[r2SCAN] OsSi (space group Pm-3m), unsupported Ø 0.47 nm nanowire with [100] axial orientation, made, 4 atoms per unit cell, composition Os2Si2, T = 300 K, transport along the wire axis (remark: not checked against measurements; magnetic here, unlike the bulk, perhaps spuriously; another spin state competes): ballistic conductance for a Fermi level shift of -0.2 eV = 3.53 G₀, ballistic conductance for a Fermi level shift of -0.1 eV = 3.57 G₀, ballistic conductance for a Fermi level shift of +0.1 eV = 3.01 G₀, ballistic conductance for a Fermi level shift of +0.2 eV = 3.65 G₀